{"compound": "orthorhombic SrCa2SnH2", "space_group": "Cmcm", "method": "r2SCAN", "quadrupole coupling size (H) [MHz]": 0.0046, "highest NQR line (H) [MHz]": 0.0046}